Relaxed structures from a DFT study of Ga on Ge's site in Ge4Se3S (P-1)

They can include metastable forms and reference structures, such as a clean host or a free molecule. Learned potentials proposed many of the starting structures, and made any amorphous part.

A periodic cell (GaGe71S18Se54, charge -1), relaxed in r2SCAN+rVV10:
144
Lattice="7.2487 8.5952 -10.8559 7.1351 8.7137 10.8612 10.3895 -8.62 10.8881" pbc="T T T"
S 5.513 6.37 -7.059
Se 7.865 9.295 -7.028
Ge 7.9 6.75 -6.719
Ge 7.541 4.633 -4.098
Ge 13.44 4.607 -4.098
Ge 10.005 7.609 -4.118
Ge 12.324 10.413 -4.097
Se 9.051 10.825 -3.895
Se 4.202 5.01 -3.849
Se 10.075 5.049 -3.844
S 12.396 7.979 -3.791
Se 4.711 2.146 -1.629
Se 10.58 2.16 -1.622
Se 7.123 5.055 -1.609
Se 12.991 5.071 -1.616
Se 9.477 7.947 -1.644
Se 11.937 10.844 -1.602
Ge 6.935 7.629 -1.522
Ge 2.184 1.84 -1.427
Ge 8.05 1.84 -1.422
Ge 13.939 1.825 -1.4
Ge 12.841 7.618 -1.427
Ge 9.393 10.493 -1.42
Ge 11.789 13.383 -1.419
Ge 4.621 4.684 -1.348
Ge 10.48 4.696 -1.347
Ge 6.071 1.043 1.355
Ge 11.954 1.032 1.39
Ge 17.816 1.039 1.365
Ge 8.512 3.903 1.441
Ge 10.862 6.822 1.355
Ge 16.751 6.804 1.389
Ge 13.3 9.671 1.442
Ge 15.664 12.587 1.359
Ge 14.404 3.882 1.479
Se 3.562 0.675 1.632
Se 9.436 0.672 1.643
Se 5.986 3.58 1.64
Se 8.354 6.448 1.631
Se 10.77 9.357 1.64
Se 13.153 12.212 1.637
Se 15.568 15.121 1.645
Se 15.324 0.673 1.701
Se 11.873 3.572 1.667
Se 17.728 3.56 1.696
Se 14.241 6.427 1.658
Se 16.647 9.345 1.655
S 4.143 -2.223 3.806
S 10.013 -2.235 3.818
S 8.941 3.543 3.814
S 3.067 3.557 3.793
Se 5.387 6.481 3.844
S 7.851 9.325 3.775
S 13.74 9.315 3.814
Se 10.183 12.252 3.845
Se 6.475 0.703 3.855
Se 12.329 0.7 3.887
S 14.821 3.545 3.863
Se 11.267 6.477 3.859
Se 17.145 6.482 3.888
Se 16.065 12.241 3.86
Ge 6.526 -1.846 4.139
Ge 3.13 1.13 4.131
Ge 9.006 1.113 4.135
Ge 5.447 3.928 4.127
Ge 11.324 3.924 4.15
Ge 7.911 6.904 4.114
Ge 13.796 6.894 4.143
Ge 10.231 9.7 4.124
Ge 16.129 9.687 4.146
Ge 12.71 12.665 4.129
Ge 12.4 -1.841 4.16
Ge 17.194 3.892 4.241
Ge 19.664 6.886 4.157
Ge 14.898 1.14 4.258
Ga 16.805 1.842 6.538
Ge 14.586 -1.051 6.747
Ge 8.656 -1.011 6.748
Ge 13.466 4.745 6.736
Ge 19.373 4.711 6.749
Ge 7.582 4.762 6.737
Ge 9.911 7.559 6.744
Ge 12.37 10.529 6.738
Ge 12.074 -3.997 6.766
Ge 10.985 1.792 6.754
Ge 15.783 7.551 6.76
Ge 18.244 10.523 6.754
Se 8.716 -3.564 7.032
S 16.927 -0.712 7.031
Se 7.629 2.214 7.015
Se 13.502 2.195 7.021
Se 12.435 7.974 7.02
Se 18.311 7.977 7.034
S 11.038 -0.637 7.078
S 9.97 5.136 7.072
S 15.843 5.14 7.074
S 21.756 5.129 7.098
S 14.75 10.908 7.072
S 20.63 10.896 7.09
Se 9.219 -6.449 9.248
Se 8.122 -0.663 9.232
Se 14.029 -0.684 9.24
Se 10.542 2.233 9.246
Se 16.427 2.231 9.203
Se 7.069 5.11 9.231
Se 12.937 5.089 9.232
Se 18.82 5.076 9.241
Se 9.464 8.014 9.234
Se 15.342 8.013 9.248
Se 11.63 -3.543 9.257
Se 21.225 7.999 9.264
Ge 11.504 -0.993 9.442
Ge 10.411 4.772 9.443
Ge 9.123 -3.911 9.536
Ge 8.031 1.877 9.512
Ge 13.964 1.86 9.533
Ge 16.287 4.727 9.458
Ge 6.957 7.644 9.512
Ge 12.84 7.622 9.523
Ge 18.714 7.606 9.532
Ge 15.363 -1.794 12.228
Ge 14.294 3.98 12.221
Ge 20.165 3.988 12.23
Ge 12.992 -4.709 12.313
Ge 11.926 1.068 12.303
Ge 17.792 1.076 12.278
Ge 10.844 6.849 12.295
Ge 16.723 6.842 12.304
Ge 22.6 6.86 12.324
Se 12.855 -2.164 12.517
Se 15.269 0.744 12.514
Se 11.784 3.612 12.505
Se 17.654 3.617 12.508
Se 14.197 6.516 12.512
Se 20.074 6.523 12.529
S 12.369 0.719 14.677
Se 14.697 3.637 14.727
Ge 14.757 1.083 15.006
Ge 11.338 4.067 14.994
Ge 17.225 4.056 15.002
Ge 14.422 -1.053 17.629
Ge 16.875 1.925 17.616
Se 16.946 -0.624 17.895
S 19.259 2.292 17.951

A periodic cell (GaGe71S18Se54, atomic moments summing to 0.6 μB), relaxed in r2SCAN+rVV10:
144
Lattice="7.2487 8.5952 -10.8559 7.1351 8.7137 10.8612 10.3895 -8.62 10.8881" pbc="T T T"
S 5.519 6.374 -7.056
Se 7.876 9.283 -7.016
Ge 7.912 6.737 -6.734
Ge 7.553 4.622 -4.118
Ge 13.437 4.613 -4.094
Ge 10.027 7.587 -4.126
Se 10.081 5.036 -3.84
S 12.412 7.97 -3.791
Se 4.701 2.171 -1.633
Se 10.58 2.162 -1.612
Se 7.121 5.074 -1.628
Se 12.998 5.066 -1.604
Se 9.478 7.95 -1.647
Se 11.907 10.842 -1.633
Ge 6.95 7.624 -1.471
Ge 2.176 1.841 -1.424
Ge 8.052 1.843 -1.414
Ge 13.931 1.827 -1.397
Ge 12.846 7.613 -1.419
Ge 9.388 10.487 -1.385
Ge 11.763 13.383 -1.43
Ge 4.613 4.706 -1.348
Ge 10.486 4.697 -1.336
Ge 11.97 1.046 1.403
Ge 17.825 1.034 1.385
Ge 6.073 1.05 1.353
Ge 8.499 3.913 1.446
Ge 10.851 6.828 1.359
Ge 16.739 6.794 1.396
Ge 13.293 9.684 1.443
Ge 15.656 12.582 1.356
Ge 14.375 3.908 1.458
Se 3.566 0.681 1.629
Se 5.973 3.585 1.638
Se 8.34 6.458 1.633
Se 10.764 9.363 1.637
Se 13.142 12.228 1.634
Se 15.571 15.115 1.638
Se 9.455 0.679 1.662
Se 15.33 0.675 1.735
Se 11.853 3.58 1.668
Se 17.726 3.555 1.734
Se 14.225 6.449 1.661
Se 16.65 9.331 1.667
S 4.14 -2.223 3.809
S 10.027 -2.229 3.828
S 3.064 3.55 3.799
S 8.929 3.557 3.82
S 14.787 3.563 3.845
S 7.843 9.333 3.796
S 13.722 9.325 3.817
Se 10.174 12.262 3.849
Se 6.474 0.713 3.859
Se 12.367 0.711 3.915
Se 5.38 6.494 3.851
Se 11.253 6.494 3.866
Se 17.137 6.463 3.907
Se 16.055 12.248 3.862
Ge 6.527 -1.841 4.143
Ge 3.144 1.122 4.123
Ge 5.445 3.939 4.126
Ge 7.906 6.909 4.122
Ge 10.23 9.709 4.125
Ge 12.704 12.666 4.125
Ge 18.582 12.66 4.145
Ge 12.416 -1.85 4.162
Ge 8.998 1.132 4.151
Ge 14.895 1.166 4.24
Ge 11.312 3.943 4.156
Ge 17.156 3.906 4.233
Ge 13.78 6.905 4.151
Ge 19.67 6.88 4.163
Ge 16.111 9.697 4.153
Ge 14.54 -1.033 6.747
Ga 16.949 1.705 6.73
Ge 5.106 1.802 6.73
Ge 10.976 1.792 6.746
Ge 7.573 4.766 6.737
Ge 9.9 7.57 6.746
Ge 12.374 10.533 6.742
Ge 12.062 -3.99 6.771
Ge 8.661 -1.017 6.753
Ge 13.436 4.769 6.758
Ge 19.341 4.755 6.752
Ge 15.772 7.578 6.759
Ge 21.659 7.56 6.774
Ge 18.252 10.524 6.762
Se 8.715 -3.572 7.036
Se 14.588 -3.579 7.034
S 16.918 -0.691 7.034
Se 7.633 2.213 7.018
Se 13.493 2.214 7.044
Se 19.418 2.209 6.986
Se 12.427 7.98 7.026
Se 18.305 7.975 7.039
S 11.046 -0.636 7.082
S 9.959 5.144 7.073
S 21.722 5.136 7.087
S 15.823 5.159 7.081
S 14.758 10.913 7.076
S 20.638 10.903 7.094
Se 8.125 -0.661 9.24
Se 14.011 -0.671 9.236
Se 10.543 2.238 9.244
Se 16.393 2.257 9.157
Se 7.04 5.114 9.226
Se 12.915 5.109 9.245
Se 18.798 5.094 9.241
Se 9.463 8.012 9.238
Se 9.21 -6.444 9.266
Se 11.632 -3.543 9.265
Se 15.341 8.015 9.253
Se 21.227 7.997 9.271
Ge 11.483 -0.995 9.45
Ge 10.387 4.779 9.444
Ge 16.267 4.778 9.441
Ge 9.12 -3.908 9.54
Ge 8.035 1.875 9.52
Ge 13.917 1.862 9.537
Ge 6.952 7.648 9.514
Ge 12.83 7.644 9.53
Ge 18.714 7.628 9.54
Ge 15.358 -1.792 12.236
Ge 14.284 3.987 12.232
Ge 20.16 3.991 12.234
Ge 12.992 -4.704 12.327
Ge 11.924 1.068 12.316
Ge 17.804 1.072 12.312
Ge 10.85 6.85 12.298
Ge 16.729 6.85 12.319
Ge 22.603 6.856 12.334
Se 12.847 -2.158 12.523
Se 15.276 0.746 12.507
Se 11.771 3.616 12.509
Se 17.647 3.618 12.502
Se 14.199 6.523 12.517
Se 20.076 6.527 12.531
S 12.362 0.71 14.687
Se 14.689 3.646 14.736
Ge 14.75 1.092 15.001
Ge 17.219 4.059 15.001
Ge 16.878 1.922 17.634
Se 16.937 -0.631 17.898
S 19.264 2.3 17.953

A periodic cell (GaGe31S8Se24, charge +1), relaxed in r2SCAN+rVV10 with forces of up to 0.15 eV/Å left:
64
Lattice="-11.7588 0.0165 -0.0215 3.5389 -2.9523 -10.8487 -3.7098 -11.5476 0.0072" pbc="T T T"
Ge -1.101 -7.66 -9.553
Ge -11.765 -13.412 -9.502
Ge -5.9 -13.418 -9.531
Ge -3.449 -10.575 -9.461
Ge -9.331 -10.55 -9.455
Ge -6.974 -7.653 -9.52
Ge -4.523 -4.798 -9.407
Ge 1.344 -4.798 -9.448
Se -2.515 -13.808 -9.255
Se -3.601 -8.035 -9.253
Se -1.18 -5.128 -9.255
Se -8.391 -13.802 -9.203
Se -5.973 -10.9 -9.235
Se -0.093 -10.897 -9.222
Se -9.474 -8.019 -9.243
Se -7.046 -5.129 -9.2
S -8.884 -10.91 -7.083
S -3.007 -10.926 -7.096
S -9.98 -5.12 -7.095
Se -6.542 -7.99 -7.016
Se -0.675 -7.989 -7.043
S -4.077 -5.152 -7.044
Se -7.639 -2.184 -7.007
Se -1.725 -2.216 -7.023
Ge -2.905 -13.357 -6.771
Ge -9.916 -7.531 -6.753
Ge -8.824 -13.312 -6.734
Ge -6.499 -10.533 -6.749
Ge -0.615 -10.532 -6.747
Ge -4.018 -7.578 -6.735
Ge -1.686 -4.771 -6.748
Ge -7.599 -4.729 -6.732
Ge -2.964 -1.249 -4.33
Ge -4.318 -9.769 -4.181
Ge -7.919 -6.927 -4.219
Ge -2.037 -6.942 -4.171
Ge -5.402 -4.002 -4.226
Ge -10.329 -9.621 -4.115
Ge 0.325 -3.907 -4.087
Se -10.264 -12.201 -3.888
Se -5.397 -6.53 -3.878
Se -11.296 -6.438 -3.854
Se -4.128 -12.31 -3.836
S -1.95 -9.372 -3.779
S -7.928 -9.33 -3.841
S -3.005 -3.639 -3.848
S -9.013 -3.531 -3.816
Ga -8.77 -1.334 -3.463
Se -3.514 -0.709 -1.791
Se -4.91 -9.382 -1.703
Se -8.346 -6.457 -1.687
Se -2.487 -6.472 -1.662
Se -5.94 -3.599 -1.708
Se -10.812 -9.287 -1.62
Se -11.882 -3.558 -1.609
Ge -7.419 -9.729 -1.483
Ge -13.337 -9.499 -1.407
Ge -4.989 -6.853 -1.365
Ge -8.438 -3.984 -1.351
Ge -2.646 -3.934 -1.439
Se -9.541 -0.554 -1.39
Ge -10.856 -6.758 -1.343
Ge -5.955 -1.092 -1.327
Ge -0.319 -1.053 -1.299

A periodic cell (GaGe31S8Se24, charge +1), relaxed in r2SCAN+rVV10 with forces of up to 0.20 eV/Å left:
64
Lattice="-11.7588 0.0165 -0.0215 3.5389 -2.9523 -10.8487 -3.7098 -11.5476 0.0072" pbc="T T T"
Ge -1.093 -7.666 -9.553
Ge -11.757 -13.429 -9.495
Ge -5.907 -13.415 -9.524
Ge -3.447 -10.578 -9.461
Ge -6.969 -7.654 -9.512
Ge -9.322 -10.556 -9.449
Ge -4.528 -4.794 -9.404
Ge 1.354 -4.805 -9.446
Se -1.174 -5.13 -9.256
Se -8.4 -13.801 -9.209
Se -2.511 -13.816 -9.249
Se -5.971 -10.898 -9.227
Se -0.083 -10.91 -9.216
Se -9.464 -8.025 -9.236
Se -3.596 -8.036 -9.249
Se -7.045 -5.13 -9.2
S -8.883 -10.913 -7.073
S -3.004 -10.929 -7.096
S -9.976 -5.127 -7.088
Se -6.538 -7.992 -7.009
Se -0.672 -7.998 -7.041
S -4.075 -5.15 -7.042
Se -7.641 -2.185 -6.994
Se -1.728 -2.219 -7.02
Ge -2.904 -13.358 -6.764
Ge -8.823 -13.319 -6.731
Ge -6.497 -10.536 -6.736
Ge -0.613 -10.539 -6.744
Ge -4.015 -7.575 -6.722
Ge -9.919 -7.538 -6.748
Ge -1.686 -4.77 -6.74
Ge -7.597 -4.733 -6.729
Ge -2.986 -1.235 -4.296
Ge -4.326 -9.764 -4.166
Ge -7.91 -6.936 -4.2
Ge -2.034 -6.944 -4.151
Ge -5.395 -4.012 -4.208
Ge -10.3 -9.651 -4.121
Ge 0.365 -3.93 -4.09
Se -10.184 -12.229 -3.856
Se -5.387 -6.54 -3.868
Se -4.166 -12.314 -3.848
S -1.955 -9.368 -3.778
S -7.906 -9.34 -3.827
Se -11.288 -6.458 -3.842
S -8.967 -3.591 -3.789
S -3.001 -3.635 -3.842
Ga -8.65 -1.417 -3.437
Se -4.901 -9.379 -1.686
Se -8.325 -6.508 -1.658
Se -5.916 -3.631 -1.676
Se -3.473 -0.73 -1.742
Se -10.797 -9.311 -1.628
Se -2.478 -6.477 -1.648
Se -11.872 -3.559 -1.624
Ge -7.404 -9.742 -1.462
Ge -13.319 -9.534 -1.413
Ge -4.978 -6.854 -1.35
Ge -2.633 -3.941 -1.438
Se -9.525 -0.577 -1.434
Ge -10.844 -6.785 -1.326
Ge -8.408 -4.04 -1.28
Ge -5.903 -1.127 -1.251
Ge -0.306 -1.061 -1.322

A periodic cell (GaGe71S18Se54, charge +1), relaxed in r2SCAN+rVV10:
144
Lattice="7.2487 8.5952 -10.8559 7.1351 8.7137 10.8612 10.3895 -8.62 10.8881" pbc="T T T"
S 5.519 6.376 -7.064
Se 7.852 9.305 -7
Ge 7.903 6.752 -6.745
Ge 10.084 7.546 -4.156
Ge 7.594 4.587 -4.134
Se 10.116 5.004 -3.848
S 12.462 7.921 -3.803
Se 4.715 2.159 -1.651
Se 11.97 10.821 -1.674
Se 10.609 2.145 -1.644
Se 7.144 5.01 -1.621
Se 13.021 5.041 -1.618
Se 9.558 7.899 -1.645
Ge 2.186 1.824 -1.438
Ge 8.086 1.815 -1.426
Ge 13.957 1.817 -1.415
Ge 4.615 4.685 -1.353
Ge 12.893 7.578 -1.428
Ge 11.78 13.366 -1.442
Ge 10.515 4.677 -1.343
Ge 7.055 7.496 -1.304
Ge 9.516 10.429 -1.279
Ge 6.074 1.044 1.358
Ge 11.96 1.034 1.369
Ge 17.842 1.017 1.389
Ge 8.504 3.89 1.44
Ge 14.376 3.901 1.424
Ge 10.874 6.803 1.356
Ge 16.743 6.799 1.368
Ge 13.308 9.669 1.442
Ge 15.659 12.578 1.354
Se 3.567 0.667 1.607
Se 9.452 0.658 1.63
Se 15.331 0.651 1.643
Se 11.85 3.568 1.646
Se 8.362 6.435 1.625
Se 14.233 6.442 1.623
Se 10.775 9.342 1.638
Se 13.152 12.211 1.624
Se 15.568 15.116 1.638
Se 5.975 3.577 1.652
Se 17.734 3.558 1.673
Se 16.649 9.337 1.654
S 4.144 -2.229 3.804
S 10.032 -2.235 3.82
S 3.056 3.539 3.795
S 8.944 3.536 3.804
S 14.805 3.539 3.787
S 7.863 9.312 3.822
S 13.735 9.313 3.805
Se 6.486 0.701 3.86
Se 12.384 0.69 3.871
Se 5.392 6.473 3.857
Se 11.275 6.471 3.851
Se 17.148 6.455 3.868
Se 10.193 12.244 3.853
Se 16.065 12.241 3.854
Ge 6.527 -1.854 4.143
Ge 12.417 -1.869 4.147
Ge 3.13 1.111 4.089
Ge 9.015 1.11 4.119
Ge 14.907 1.109 4.116
Ge 5.437 3.918 4.134
Ge 11.327 3.919 4.13
Ge 17.186 3.903 4.143
Ge 7.918 6.88 4.123
Ge 13.8 6.885 4.114
Ge 10.25 9.69 4.131
Ge 16.118 9.689 4.139
Ge 12.718 12.661 4.113
Ge 6.212 -3.999 6.744
Ge 8.7 -1.047 6.717
Ge 5.173 1.745 6.679
Ge 11.057 1.74 6.683
Ge 7.593 4.748 6.71
Ge 13.477 4.737 6.73
Ge 9.907 7.561 6.742
Ge 15.797 7.554 6.731
Ge 12.389 10.52 6.726
Ge 18.279 10.511 6.729
Ge 12.069 -4.006 6.772
Ge 14.47 -1.015 6.787
Ge 19.299 4.838 6.785
Se 8.738 -3.595 7.02
Se 14.594 -3.559 7.043
Se 7.668 2.188 6.992
Se 13.586 2.179 7.043
Se 19.418 2.234 7.022
Se 6.555 7.97 7.004
Se 12.434 7.97 7.013
Se 18.321 7.958 7.031
S 11.089 -0.68 7.067
S 16.906 -0.717 7.102
S 9.969 5.131 7.05
S 15.857 5.122 7.079
S 21.684 5.128 7.086
S 14.776 10.886 7.063
S 20.657 10.884 7.075
Ga 17.232 1.472 7.425
Se 9.235 -6.464 9.237
Se 8.167 -0.691 9.204
Se 10.577 2.218 9.179
Se 7.048 5.096 9.195
Se 12.932 5.091 9.211
Se 9.471 7.995 9.231
Se 15.354 7.99 9.234
Se 11.639 -3.564 9.263
Se 14.002 -0.678 9.27
Se 18.793 5.116 9.268
Se 21.236 7.992 9.261
Ge 11.47 -1.029 9.448
Se 16.33 2.314 9.424
Ge 10.405 4.753 9.412
Ge 16.261 4.906 9.447
Ge 9.13 -3.933 9.526
Ge 8.07 1.84 9.484
Ge 13.79 1.845 9.545
Ge 6.961 7.632 9.5
Ge 12.842 7.629 9.508
Ge 18.73 7.661 9.542
Ge 14.286 3.982 12.241
Ge 13.011 -4.715 12.319
Ge 15.373 -1.802 12.257
Ge 11.927 1.064 12.317
Ge 20.17 3.966 12.251
Ge 10.851 6.838 12.294
Ge 16.727 6.833 12.316
Ge 22.607 6.821 12.322
Ge 17.812 1.052 12.36
Se 12.868 -2.173 12.512
Se 11.779 3.604 12.493
Se 17.665 3.591 12.529
Se 14.198 6.517 12.521
Se 20.077 6.499 12.528
Se 15.283 0.732 12.552
S 12.363 0.702 14.681
Se 14.694 3.64 14.733
Ge 12.425 -1.724 14.994
Ge 14.745 1.088 15.031
Ge 11.34 4.055 14.982
Ge 17.219 4.051 15.014
Ge 14.418 -1.033 17.622
Ge 16.898 1.905 17.609
S 19.279 2.282 17.946

A periodic cell (GaGe31S8Se24, net moment 1 μB), relaxed in HSE06 with forces of up to 0.11 eV/Å left:
64
Lattice="-11.7588 0.0165 -0.0215 3.5389 -2.9523 -10.8487 -3.7098 -11.5476 0.0072" pbc="T T T"
Ge -11.757 -13.418 -9.523
Ge -5.842 -13.437 -9.5
Ge -6.971 -7.652 -9.547
Ge -1.082 -7.665 -9.491
Ge -4.515 -4.793 -9.455
Ge -9.336 -10.564 -9.444
Ge -3.436 -10.565 -9.437
Ge 1.353 -4.79 -9.418
Se -7.039 -5.123 -9.252
Se -8.347 -13.809 -9.238
Se -5.95 -10.91 -9.23
Se -9.466 -8.03 -9.232
Se -3.578 -8.033 -9.219
Se -1.161 -5.133 -9.199
Se -2.48 -13.808 -9.147
Se -0.087 -10.917 -9.141
S -8.854 -10.928 -7.087
S -3.015 -10.912 -7.053
S -9.945 -5.162 -7.083
S -4.076 -5.144 -7.085
Se -6.545 -7.984 -7.043
Se -0.667 -8.011 -6.985
Se -7.593 -2.235 -7.043
Se -1.732 -2.206 -6.991
Ge -7.561 -4.773 -6.76
Ge -8.788 -13.337 -6.745
Ge -0.654 -10.551 -6.655
Ge -6.482 -10.526 -6.748
Ge -9.896 -7.566 -6.734
Ge -4.03 -7.549 -6.727
Ge -1.698 -4.757 -6.718
Ge -2.921 -13.295 -6.645
Ge -7.913 -6.92 -4.156
Ga -8.918 -1.213 -4.182
Ge -3.111 -1.145 -4.152
Ge -10.23 -9.719 -4.149
Ge -4.361 -9.726 -4.109
Ge -2.043 -6.929 -4.128
Ge 0.425 -3.979 -4.137
Ge -5.444 -3.946 -4.139
Se -10.15 -12.254 -3.913
Se -11.283 -6.493 -3.85
S -8.964 -3.606 -3.87
Se -4.306 -12.266 -3.806
S -7.856 -9.324 -3.801
S -1.99 -9.323 -3.759
Se -5.397 -6.489 -3.845
S -3.069 -3.554 -3.786
Se -10.756 -9.366 -1.663
Se -8.355 -6.44 -1.663
Se -11.854 -3.577 -1.67
Se -5.997 -3.564 -1.668
Se -9.47 -0.653 -1.737
Se -3.574 -0.669 -1.658
Se -4.9 -9.352 -1.633
Se -2.491 -6.446 -1.635
Ge -8.521 -3.9 -1.49
Ge -13.273 -9.693 -1.418
Ge -7.42 -9.686 -1.435
Ge -10.842 -6.837 -1.35
Ge -2.617 -3.915 -1.422
Ge -6.081 -1.033 -1.405
Ge -4.985 -6.823 -1.346
Ge -0.174 -1.071 -1.316

A periodic cell (GaGe31S8Se24, charge -1), relaxed in HSE06:
64
Lattice="-11.7588 0.0165 -0.0215 3.5389 -2.9523 -10.8487 -3.7098 -11.5476 0.0072" pbc="T T T"
Ge -11.762 -13.422 -9.561
Ge -5.868 -13.44 -9.515
Ge -6.977 -7.647 -9.545
Ge -1.076 -7.645 -9.498
Ge -4.552 -4.787 -9.49
Ge -9.33 -10.573 -9.45
Ge -3.419 -10.585 -9.413
Ge 1.347 -4.78 -9.44
Se -8.372 -13.813 -9.229
Se -2.482 -13.813 -9.171
Se -5.94 -10.904 -9.221
Se -0.078 -10.92 -9.187
Se -3.566 -8.052 -9.208
Se -9.465 -8.043 -9.221
Se -7.065 -5.123 -9.229
Se -1.173 -5.116 -9.212
S -8.849 -10.923 -7.081
S -9.957 -5.135 -7.089
S -4.088 -5.141 -7.106
Se -7.603 -2.226 -7.073
S -2.976 -10.916 -7.031
Se -6.538 -7.999 -7.045
Se -0.66 -7.982 -7.006
Se -1.772 -2.216 -7.026
Ge -8.794 -13.333 -6.728
Ge -12.37 -10.538 -6.678
Ge -6.475 -10.537 -6.739
Ge -9.909 -7.535 -6.725
Ge -4.03 -7.536 -6.73
Ge -7.577 -4.755 -6.733
Ge -1.714 -4.746 -6.73
Ge -2.926 -13.304 -6.614
Ga -12.759 -12.651 -4.352
Ge -11.287 -3.978 -4.151
Ge -10.191 -9.763 -4.138
Ge -4.356 -9.73 -4.134
Ge -7.917 -6.931 -4.107
Ge -2.032 -6.945 -4.126
Ge -5.475 -3.924 -4.116
Ge -3.154 -1.126 -4.11
Se -10.126 -12.259 -3.871
Se -4.331 -12.261 -3.837
S -7.821 -9.342 -3.776
S -1.982 -9.337 -3.784
Se -11.276 -6.517 -3.846
Se -5.403 -6.471 -3.832
S -8.947 -3.649 -3.849
S -3.096 -3.539 -3.788
Se -10.749 -9.389 -1.653
Se -11.848 -3.577 -1.669
Se -9.448 -0.658 -1.681
Se -4.867 -9.356 -1.641
Se -8.353 -6.459 -1.626
Se -2.481 -6.43 -1.638
Se -6.003 -3.577 -1.648
Se -3.55 -0.663 -1.615
Ge -8.537 -3.901 -1.514
Ge -13.277 -9.723 -1.422
Ge -7.386 -9.683 -1.407
Ge -2.609 -3.897 -1.432
Ge -6.072 -1.035 -1.398
Ge -10.842 -6.868 -1.348
Ge -4.965 -6.832 -1.336
Ge -0.142 -1.056 -1.336

A periodic cell (GaGe31S8Se24, net moment 1 μB), relaxed in HSE06:
64
Lattice="-11.7588 0.0165 -0.0215 3.5389 -2.9523 -10.8487 -3.7098 -11.5476 0.0072" pbc="T T T"
Ge -11.758 -13.417 -9.525
Ge -5.856 -13.432 -9.501
Ge -1.088 -7.662 -9.499
Ge -6.973 -7.649 -9.54
Ge -9.338 -10.559 -9.445
Ge -3.443 -10.565 -9.434
Ge -4.519 -4.791 -9.447
Ge 1.352 -4.791 -9.422
Se -8.357 -13.806 -9.228
Se -2.485 -13.809 -9.164
Se -5.959 -10.905 -9.224
Se -0.091 -10.914 -9.159
Se -9.468 -8.026 -9.23
Se -3.585 -8.032 -9.218
Se -7.043 -5.122 -9.241
Se -1.166 -5.131 -9.206
S -8.863 -10.922 -7.087
S -3.012 -10.913 -7.059
S -9.95 -5.149 -7.085
S -4.075 -5.143 -7.079
Se -6.548 -7.982 -7.038
Se -0.671 -8.003 -6.994
Se -7.604 -2.222 -7.043
Se -1.732 -2.206 -6.996
Ge -7.567 -4.761 -6.754
Ge -8.8 -13.33 -6.739
Ge -2.92 -13.305 -6.664
Ge -6.49 -10.524 -6.744
Ge -0.645 -10.547 -6.673
Ge -9.904 -7.555 -6.735
Ge -4.03 -7.549 -6.726
Ge -1.694 -4.755 -6.724
Ge -7.919 -6.921 -4.155
Ge -3.105 -1.152 -4.159
Ge -10.245 -9.712 -4.142
Ge -4.364 -9.729 -4.115
Ge -2.05 -6.928 -4.129
Ge 0.416 -3.971 -4.127
Ge -5.445 -3.949 -4.142
Ga -8.926 -1.209 -4.104
Se -10.165 -12.249 -3.899
Se -4.297 -12.269 -3.81
S -7.869 -9.325 -3.799
S -1.994 -9.326 -3.761
Se -11.29 -6.487 -3.848
Se -5.402 -6.491 -3.845
S -8.97 -3.595 -3.85
S -3.068 -3.559 -3.789
Se -10.771 -9.355 -1.657
Se -8.36 -6.442 -1.661
Se -11.86 -3.571 -1.662
Se -5.991 -3.567 -1.667
Se -3.569 -0.67 -1.665
Se -9.476 -0.641 -1.687
Se -4.905 -9.35 -1.639
Se -2.493 -6.444 -1.636
Ge -8.514 -3.907 -1.472
Ge -13.29 -9.67 -1.416
Ge -7.423 -9.687 -1.435
Ge -2.624 -3.912 -1.423
Ge -6.069 -1.038 -1.394
Ge -10.852 -6.827 -1.349
Ge -4.989 -6.822 -1.345
Ge -0.191 -1.063 -1.315

A periodic cell (GaGe31S8Se24, charge +1), relaxed in DD-RSH-CAM:
64
Lattice="-11.7588 0.0165 -0.0215 3.5389 -2.9523 -10.8487 -3.7098 -11.5476 0.0072" pbc="T T T"
Ge -1.095 -7.658 -9.551
Ge -11.754 -13.412 -9.523
Ge -5.897 -13.414 -9.534
Ge -3.444 -10.571 -9.462
Ge -9.328 -10.54 -9.458
Ge -6.973 -7.643 -9.525
Ge -4.514 -4.795 -9.398
Ge 1.351 -4.803 -9.441
Se -2.502 -13.81 -9.26
Se -1.174 -5.123 -9.257
Se -8.382 -13.798 -9.182
Se -5.971 -10.896 -9.231
Se -0.093 -10.894 -9.23
Se -9.472 -8.009 -9.235
Se -3.594 -8.029 -9.249
Se -7.044 -5.119 -9.195
S -8.887 -10.899 -7.084
S -2.999 -10.931 -7.098
S -9.976 -5.125 -7.091
Se -6.544 -7.984 -7.017
Se -0.685 -7.977 -7.036
S -4.063 -5.16 -7.04
Se -7.64 -2.181 -7.026
Se -1.724 -2.226 -7.02
Ge -2.905 -13.358 -6.778
Ge -0.615 -10.517 -6.758
Ge -8.835 -13.286 -6.721
Ge -6.503 -10.522 -6.745
Ge -4.012 -7.578 -6.728
Ge -9.922 -7.53 -6.741
Ge -1.67 -4.786 -6.749
Ge -7.599 -4.725 -6.729
Ge -2.906 -1.294 -4.391
Ge -4.263 -9.783 -4.178
Ge -7.917 -6.938 -4.221
Ge -2.015 -6.943 -4.166
Ge -5.383 -4.026 -4.238
Ge -10.352 -9.607 -4.115
Ge 0.324 -3.923 -4.088
Se -10.326 -12.19 -3.913
Se -5.385 -6.549 -3.881
S -2.986 -3.656 -3.86
Se -4.022 -12.323 -3.822
S -1.917 -9.359 -3.757
S -7.948 -9.329 -3.841
Se -11.272 -6.447 -3.841
S -9.037 -3.531 -3.804
Ga -8.904 -1.289 -3.481
Se -3.515 -0.72 -1.846
Se -4.9 -9.407 -1.707
Se -8.338 -6.458 -1.69
Se -2.478 -6.474 -1.659
Se -5.941 -3.599 -1.729
Se -10.804 -9.3 -1.606
Se -11.876 -3.566 -1.605
Ge -7.416 -9.749 -1.498
Ge -13.33 -9.503 -1.377
Ge -4.978 -6.873 -1.366
Ge -8.44 -3.973 -1.363
Ge -2.642 -3.93 -1.444
Ge -5.967 -1.086 -1.386
Ge -10.842 -6.768 -1.321
Ge -0.297 -1.057 -1.272
Se -9.53 -0.55 -1.311
